We ran HSE06 on r2SCAN geometries on an O atom (bonded to 3 In and 1 Zn; 2.55 Å from the defect) at an O vacancy holding one H (charge -1; as H on metal; the missing O was bonded to 3 In; nearest metals In at 1.9 Å, In at 2.0 Å, In at 2.7 Å, Zn at 3.0 Å and Zn at 3.1 Å) in In-Zn-O in the amorphous phase (In:Zn at. ratio 2:1) (remark: such values missed their lab check; a learned potential made the glass; it may ionize in a larger cell; metals trap two of the electrons, and in HSE06 such forms are almost never as stable as charge +1) and found that its quadrupole coupling C_Q of ¹⁷O is 4.92 MHz.

When an O atom (bonded to 1 Ga and 3 Zn at 1.83 to 2.04 Å) in Ga-Zn-O in the amorphous phase (Ga:Zn at. ratio 2:1) (defect-free, quenched sample 6) is calculated with r2SCAN with semicore states (remark: such values missed their lab check; a learned potential made the glass), the quadrupole coupling C_Q of ¹⁷O is -2.58 MHz.

We ran LAK on r2SCAN geometries on an O atom (bonded to 1 In and 2 Ga; 3.66 Å from the defect) at an O vacancy with one H 2.4 Å away (charge -1; as H on metal; the missing O was bonded to 1 In and 2 Ga; the metals nearest to the vacant site are Ga at 1.3 Å, In at 1.9 Å, Ga at 2.2 Å, Ga at 3.6 Å and In at 3.6 Å) in In-Ga-O in the amorphous phase (In:Ga at. ratio 1:1) (remark: such values missed their lab check; a learned potential made the glass; metals trap two of the electrons, and in HSE06 such forms are almost never as stable as charge +1) and found that its quadrupole coupling C_Q of ¹⁷O is 4.22 MHz.

When an O atom (bonded to 1 In and 2 Ga; 3.23 Å from the defect) at an O vacancy holding two H (charge +2; as one H on metal and a hydroxyl; the missing O was bonded to 2 In and 2 Ga; nearest metals Ga at 1.8 Å, Ga at 1.9 Å, In at 2.7 Å, In at 3.2 Å and Ga at 3.5 Å) in In-Ga-O in the amorphous phase (In:Ga at. ratio 2:1) is calculated with LAK on r2SCAN geometries (remark: such values missed their lab check; a learned potential made the glass; includes a lasting rearrangement of the glass), the quadrupole coupling C_Q of ¹⁷O is 3.78 MHz.

When an O atom (bonded to 1 In, 2 Ga and 1 Zn; 3.05 Å from the defect) at an O vacancy (charge 0; the missing O was bonded to 3 In; nearest metals In at 1.9 Å, In at 2.0 Å, In at 2.6 Å, Ga at 2.7 Å and Ga at 3.2 Å) in amorphous In-Ga-Zn oxide (In:Ga:Zn = 2:1:3) is calculated with HSE06 on r2SCAN geometries (remark: such values missed their lab check; a learned potential made the glass), the quadrupole coupling C_Q of ¹⁷O is -2.22 MHz.

When an O atom (bonded to 3 Ga at 1.86 to 1.90 Å) in amorphous In-Ga oxide (In:Ga = 1:5) (defect-free, quenched sample 6) is calculated with r2SCAN with semicore states (remark: such values missed their lab check; a learned potential made the glass), the quadrupole coupling C_Q of ¹⁷O is 5.07 MHz.

We ran r²SCAN on an O atom (bonded to 2 In and 1 Ga; 2.69 Å from the defect) at interstitial H (charge -1; as H on metal; nearest metals In at 1.8 Å, In at 3.0 Å, Ga at 3.1 Å, Ga at 3.2 Å and Ga at 3.2 Å) in In-Ga-Zn oxide (amorphous, 1:4:1 metal atomic ratio) (remark: such values missed their lab check; a learned potential made the glass; usually not the lowest form at this charge; includes a lasting rearrangement of the glass) and found that its quadrupole coupling C_Q of ¹⁷O is 5.21 MHz and its field-gradient asymmetry η is 0.46.

When an O atom (neighbours Zn at 1.99 Å (which has 5 O), Zn at 2.05 Å (4 O), In at 2.06 Å (4 O), Zn at 2.07 Å (5 O); 2.98 Å from the defect) at an O vacancy holding one H (charge +1; as H on metal; the missing O was bonded to 2 In and 2 Zn; nearest metals Zn at 1.9 Å, In at 2.3 Å, Zn at 2.6 Å, In at 2.7 Å and Zn at 3.1 Å) in In-Zn-O in the amorphous phase (In:Zn at. ratio 1:2) is calculated with HSE06 on r2SCAN geometries (remark: such values missed their lab check; a learned potential made the glass), the quadrupole coupling C_Q of ¹⁷O is -3.79 MHz and the field-gradient asymmetry η is 0.42.

When an O atom (bonded to 2 Ga and 1 Zn; 4.00 Å from the defect) at interstitial H (charge -1; as H on metal; nearest metals Zn at 1.6 Å, Ga at 1.7 Å, Ga at 3.1 Å, Zn at 3.2 Å and Zn at 3.4 Å) in Ga-Zn-O in the amorphous phase (Ga:Zn at. ratio 1:5) is calculated with HSE06 on r2SCAN geometries (remark: such values missed their lab check; a learned potential made the glass; usually not the lowest form at this charge), the quadrupole coupling C_Q of ¹⁷O is 5.60 MHz.

When an O atom (bonded to 3 Ga at 1.82 to 2.12 Å) in amorphous Ga-Zn oxide (Ga:Zn = 5:1) (defect-free, quenched sample 5) is calculated with LAK on r2SCAN geometries (remark: such values missed their lab check; a learned potential made the glass), the quadrupole coupling C_Q of ¹⁷O is 4.94 MHz.

We ran LAK on r2SCAN geometries on an O atom (bonded to 2 Ga and 2 Zn; 3.24 Å from the defect) at an O vacancy holding two H (charge +2; as one H on metal and a hydroxyl; the missing O was bonded to 3 In and 1 Zn; nearest metals Zn at 1.9 Å, In at 2.1 Å, In at 2.2 Å, Ga at 3.7 Å and In at 3.8 Å) in In-Ga-Zn oxide (amorphous, 2:1:2 metal atomic ratio) (remark: such values missed their lab check; a learned potential made the glass) and found that its quadrupole coupling C_Q of ¹⁷O is 3.93 MHz.

When an O atom (bonded to 1 Ga and 3 Zn; 3.77 Å from the defect) at interstitial H (charge +1; as a hydroxyl; nearest metals Zn at 2.5 Å, Ga at 2.5 Å, Zn at 2.6 Å, Zn at 2.9 Å and Zn at 3.1 Å) in Ga-Zn-O in the amorphous phase (Ga:Zn at. ratio 1:2) is calculated with LAK on r2SCAN geometries (remark: such values missed their lab check; a learned potential made the glass), the quadrupole coupling C_Q of ¹⁷O is -2.22 MHz.

When an O atom (bonded to 3 Ga at 1.83 to 1.89 Å) (the highest in coupling of 3 such) in glassy Ga2O3 (defect-free, quenched sample 6) is calculated with LAK on r2SCAN geometries (remark: such values missed their lab check; a learned potential made the glass), the quadrupole coupling C_Q of ¹⁷O is 6.49 MHz.

We ran HSE06 on r2SCAN geometries on an O atom (bonded to 1 Ga and 2 Zn; 3.95 Å from the defect) at an O vacancy holding one H (charge +1; as H on metal; the missing O was bonded to 1 Ga and 3 Zn; nearest metals Ga at 1.7 Å, Zn at 2.0 Å, Zn at 2.1 Å, Zn at 2.6 Å and Zn at 3.4 Å) in In-Ga-Zn oxide (amorphous, 1:3:6 metal atomic ratio) (remark: such values missed their lab check; a learned potential made the glass) and found that its quadrupole coupling C_Q of ¹⁷O is 5.50 MHz.

We ran LAK on r2SCAN geometries on an O atom (bonded to 1 In, 1 Ga and 1 Zn; 3.92 Å from the defect) at an O vacancy (charge 0; the missing O was bonded to 1 In and 2 Ga; nearest metals Ga at 1.6 Å, Ga at 1.6 Å, In at 2.9 Å, Ga at 3.1 Å and Zn at 3.1 Å) in In-Ga-Zn oxide (amorphous, 1:2:1 metal atomic ratio) (remark: such values missed their lab check; a learned potential made the glass) and found that its quadrupole coupling C_Q of ¹⁷O is -4.50 MHz.

When an O atom (bonded to 1 In and 2 Ga; 2.68 Å from the defect) at an O vacancy holding two H (charge 0; as two H on metals; the missing O was bonded to 1 In and 2 Ga; nearest metals Ga at 2.0 Å, In at 2.1 Å, Ga at 2.5 Å, In at 3.0 Å and Ga at 3.4 Å) in In-Ga-Zn oxide (amorphous, 2:3:1 metal atomic ratio) is calculated with r²SCAN (remark: such values missed their lab check; a learned potential made the glass), the quadrupole coupling C_Q of ¹⁷O is 5.21 MHz and the field-gradient asymmetry η is 0.19.